DFT results

monoclinic HfO2 (space group P21/c), S on O's site next to interstitial Cu, charge 0, spin 1/2, on the O site with 3 Hf at a mean 2.08 Å, about C1 symmetry, nucleus: Cu with 2 O at 1.98 to 2.31 Å, 1 S at 2.20 Å and 4 Hf at 2.65 to 2.84 Å, part of the defect and with the most spin; PBEsol on HSE06 geometries (remark: transition-metal guests' couplings missed their lab check; this charge is never the stable one); copper-63 isotropic hyperfine parameter: 2039 MHz; anisotropic part (A∥ − A_iso)/2 of the ⁶³Cu hyperfine interaction: 37.8 MHz
zincite (zinc monoxide), Cu-N pair (Cu_{Zn}–N_{O}), charge +3, spin 1/2, about Cs symmetry, nucleus: Cu with 2 O at 1.81 Å and 1 N at 1.88 Å, part of the defect, 1.88 Å from the atom with the most spin; PBEsol on HSE06 geometries (remark: transition-metal guests' couplings missed their lab check; may be spin-contaminated; much of the isotropic part may be the PAW potential's error; the orbital term is left out, and may be large); copper-63 isotropic hyperfine parameter: -63.3 MHz